Simulation summary

1. amorphous Si3N4, surface groups: 4.3 NH2/nm² + 4.3 NH/nm², reaction N-H* + benzaldehyde → N-(benzaldehyde·H)*, 1.16 nm² cell, gas at 10 Pa: transition-state theory on HSE06-D3(BJ)//r2SCAN+rVV10 (remark: r2SCAN+rVV10 missed its lab check on sticking probabilities; its edge-sharing tetrahedra may be unusually reactive; one patch of a glass that a learned potential made; the product can fall back, so it assumes a further step that takes 1 s; the slab has a lower form) log₁₀ of the net reaction rate per surface site (s⁻¹) at 150 °C, side reactions ignored -4.5, log₁₀ of the net reaction rate per surface site (s⁻¹) at 250 °C, side reactions ignored -4.8, log₁₀ of the net reaction rate per surface site (s⁻¹) at 350 °C, side reactions ignored -6.3, log₁₀ of the net reaction rate per surface site (s⁻¹) at 450 °C, side reactions ignored -7.5
2. amorphous TiO2 with 4.1 OH/nm², reaction O-H* + HfI4 → O-HfI3* + HI, 1.46 nm² cell, gas at 10 Pa: transition-state theory on ωB97M-V//r2SCAN+rVV10 (remark: r2SCAN+rVV10 missed its lab check on sticking probabilities; one patch of a glass that a learned potential made) log₁₀ of the net reaction rate per surface site (s⁻¹) at 150 °C, side reactions ignored 4.0, log₁₀ of the net reaction rate per surface site (s⁻¹) at 250 °C, side reactions ignored 3.9, log₁₀ of the net reaction rate per surface site (s⁻¹) at 350 °C, side reactions ignored 3.9, log₁₀ of the net reaction rate per surface site (s⁻¹) at 450 °C, side reactions ignored 3.9
3. clean Cu(111) surface, reaction [C4H9S]* + SiH2I2 → I* + [C4H9S]SiH2I* at a full inhibitor layer of butanethiol (bound by BuSH → C4H9S* + ½ H2; 6.1 per nm²), 1.48 nm² cell, gas at 10 Pa: transition-state theory on rev-vdW-DF2//r2SCAN+rVV10 (remark: not checked against measurements; a higher saddle may lie on the way; a product has no bond to the surface, and might desorb; an inhibitor lifts off the surface, over an unknown barrier; from a constrained structure, not a true saddle; includes a rearrangement of the surface; the product can fall back, so it assumes a further step that takes 1 s; the top may be a constrained point on the way into the layer; with estimated vibrations) log₁₀ of the net reaction rate per surface site (s⁻¹) at 250 °C, side reactions ignored -20.9, log₁₀ of the net reaction rate per surface site (s⁻¹) at 400 °C, side reactions ignored -16.3, log₁₀ of the net reaction rate per surface site (s⁻¹) at 550 °C, side reactions ignored -15.2
4. clean W(110) surface, reaction MoCl5 → MoCl4* + Cl* at a full inhibitor layer of 1-hexene (bound by BuCHCH2 → C6H11* + ½ H2; 3.4 per nm²), less one molecule per cell,, 1.48 nm² cell, gas at 10 Pa: transition-state theory on rev-vdW-DF2//r2SCAN+rVV10 (remark: not checked against measurements; an unconfirmed saddle; the inhibitors move aside, over an unknown barrier; the product can fall back, so it assumes a further step that takes 1 s; with estimated vibrations) log₁₀ of the net reaction rate per surface site (s⁻¹) at 250 °C, side reactions ignored 0.8, log₁₀ of the net reaction rate per surface site (s⁻¹) at 400 °C, side reactions ignored 0.8, log₁₀ of the net reaction rate per surface site (s⁻¹) at 550 °C, side reactions ignored 0.2
5. clean Ru(0001) surface, reaction [C2H3O2]* + Hf(NEtMe)4 → NEtMe* + [C2H3O2]Hf(NEtMe)3* (Hf(NEtMe)4 = tetrakis(ethylmethylamido)hafnium) at a full inhibitor layer of acetic acid (bound by AcOH → C2H3O2* + ½ H2; 7.6 per nm²), less one molecule per cell,, 1.57 nm² cell, gas at 10 Pa: transition-state theory on r2SCAN+rVV10 (remark: not checked against measurements; from a constrained structure, not a true saddle; the final products' energy is unknown; with estimated vibrations) log₁₀ of the net reaction rate per surface site (s⁻¹) at 150 °C, side reactions ignored -30.6, log₁₀ of the net reaction rate per surface site (s⁻¹) at 250 °C, side reactions ignored -26.1, log₁₀ of the net reaction rate per surface site (s⁻¹) at 350 °C, side reactions ignored -23.0
6. amorphous SiO2 with 4.1 OH/nm², reaction [CH2O3S]H* + RuO4 → [CH2O3S]ORuO2(OH)* at a full inhibitor layer of methanesulfonic acid (bound by MeSO3H + OH* → CH3SO3* + H2O; 3.4 per nm²), 1.45 nm² cell, gas at 10 Pa: transition-state theory on optB88-vdW//r2SCAN+rVV10 (remark: not checked against measurements; an unconfirmed saddle; one patch of a glass that a learned potential made; the slab has a lower form; with estimated vibrations) log₁₀ of the net reaction rate per surface site (s⁻¹) at 150 °C, side reactions ignored -9.9, log₁₀ of the net reaction rate per surface site (s⁻¹) at 250 °C, side reactions ignored -8.0, log₁₀ of the net reaction rate per surface site (s⁻¹) at 350 °C, side reactions ignored -6.7
7. clean Mo(110) surface, reaction EtOH → C2H5O* + H* (by C-H scission; EtOH = ethanol), 1.12 nm² cell, gas at 10 Pa: transition-state theory on optB88-vdW//r2SCAN+rVV10 (remark: r2SCAN+rVV10 missed its lab check on sticking probabilities; assumes that the H is carried off; with estimated vibrations) log₁₀ of the net reaction rate per surface site (s⁻¹) at 150 °C, side reactions ignored 4.1, log₁₀ of the net reaction rate per surface site (s⁻¹) at 250 °C, side reactions ignored 3.5, log₁₀ of the net reaction rate per surface site (s⁻¹) at 350 °C, side reactions ignored 3.1, log₁₀ of the net reaction rate per surface site (s⁻¹) at 450 °C, side reactions ignored 2.8
8. AlN(0001), with NH2 on three in four of the top Al atoms and NH3 on the rest, reaction N-H* + HfCp(OMe)3 → N-Hf(C5H5)(OMe)2* + MeOH (HfCp(OMe)3 = (cyclopentadienyl)trimethoxohafnium), 1.00 nm² cell, gas at 10 Pa: transition-state theory on rev-vdW-DF2//r2SCAN+rVV10 (remark: this method missed its lab check on sticking probabilities; a lower path may exist; the polar slab has an unscreened field) log₁₀ of the net reaction rate per surface site (s⁻¹) at 150 °C, side reactions ignored -14.5, log₁₀ of the net reaction rate per surface site (s⁻¹) at 250 °C, side reactions ignored -12.8, log₁₀ of the net reaction rate per surface site (s⁻¹) at 350 °C, side reactions ignored -11.6, log₁₀ of the net reaction rate per surface site (s⁻¹) at 450 °C, side reactions ignored -10.7
9. amorphous MoO3 with an OH density of 4.1 nm⁻², as a model of native Mo oxide, reaction OH* + aniline → NHPh* + H2O, 1.46 nm² cell, gas at 10 Pa: transition-state theory on optB88-vdW//r2SCAN+rVV10 (remark: r2SCAN+rVV10 missed its lab check on sticking probabilities; an electron probably moves on adsorption; an upper limit; one patch of a glass that a learned potential made; the adsorbed molecule is an ion; with estimated vibrations) log₁₀ of the net reaction rate per surface site (s⁻¹) at 150 °C, side reactions ignored -4.2, log₁₀ of the net reaction rate per surface site (s⁻¹) at 250 °C, side reactions ignored -3.3, log₁₀ of the net reaction rate per surface site (s⁻¹) at 350 °C, side reactions ignored -2.9, log₁₀ of the net reaction rate per surface site (s⁻¹) at 450 °C, side reactions ignored -2.5
10. amorphous Al2O3 with 7.2 OH/nm², reaction O-H* + MoO2Cl2 → O-MoO2Cl* + HCl at a full inhibitor layer of bis(dimethylamino)dimethylsilane (bound by SiMe2(NMe2)2 + H* → SiC4H12N* + C2H7N; 1.8 per nm²), less one molecule per cell,, 1.11 nm² cell, gas at 10 Pa: transition-state theory on ωB97M-V//r2SCAN+rVV10 (remark: not checked against measurements; one patch of a glass that a learned potential made; the slab has a lower form; with estimated vibrations) log₁₀ of the net reaction rate per surface site (s⁻¹) at 250 °C, side reactions ignored 4.1, log₁₀ of the net reaction rate per surface site (s⁻¹) at 400 °C, side reactions ignored 3.7, log₁₀ of the net reaction rate per surface site (s⁻¹) at 550 °C, side reactions ignored 3.0
11. Cu native-oxide surrogate, Cu2O(100) with 5.6 bridging OH per square nanometer, reaction WF6 → WF5* + F* (with one of the surface's OH pulled off it and onto the W in the product's settled form, so that the unit has no bond to the surface), 1.43 nm² cell, gas at 10 Pa: transition-state theory on HSE06-D3(BJ)//r2SCAN+rVV10 (remark: r2SCAN+rVV10 missed its lab check on sticking probabilities; a lower path may exist; a product has no bond to the surface, and might desorb; the product can fall back, so it assumes a further step that takes 1 s; with estimated vibrations) log₁₀ of the net reaction rate per surface site (s⁻¹) at 150 °C, side reactions ignored -5.8, log₁₀ of the net reaction rate per surface site (s⁻¹) at 250 °C, side reactions ignored -6.4, log₁₀ of the net reaction rate per surface site (s⁻¹) at 350 °C, side reactions ignored -7.5, log₁₀ of the net reaction rate per surface site (s⁻¹) at 450 °C, side reactions ignored -8.3
12. amorphous HfO2 with 6.7 OH/nm², reaction O-H* + HfCp(NMe2)3 → O-Hf(C5H5)(NMe2)2* + HNMe2 (HfCp(NMe2)3 = (cyclopentadienyl)tris(dimethylamido)hafnium) at a full inhibitor layer of bis(dimethylamino)dimethylsilane (bound by SiMe2(NMe2)2 + H* → SiC4H12N* + C2H7N; 1.7 per nm²), less one molecule per cell,, 1.19 nm² cell, gas at 10 Pa: transition-state theory on HSE06-D3(BJ)//r2SCAN+rVV10 (remark: not checked against measurements; from a constrained structure, not a true saddle; one patch of a glass that a learned potential made; with estimated vibrations) log₁₀ of the net reaction rate per surface site (s⁻¹) at 150 °C, side reactions ignored 1.4, log₁₀ of the net reaction rate per surface site (s⁻¹) at 250 °C, side reactions ignored 2.5, log₁₀ of the net reaction rate per surface site (s⁻¹) at 350 °C, side reactions ignored 1.3